Calculated properties

Within DFT-PBE, BaPbHf₂O₆ (space group P4/mmm, No. 123) (biaxially strained by -4.5% in the (001) plane, cell otherwise fixed) is found to have a calculated direct band gap of 3.624 eV.
Within HSE06@PBE, SiWO₅ (space group I4mm, No. 107) is found to have a calculated direct band gap of 3.509 eV.
Mg2SnSiN4 (space group C2) (+1.2% biaxial strain in the (001) plane) was studied in DFT-PBE, where its calculated direct band gap equals 2.054 eV.
InGa₂N₃ (space group I-4m2, No. 119) (-1% [001] uniaxial strain) was studied in DFT-PBE, where its calculated direct band gap equals 0.550 eV.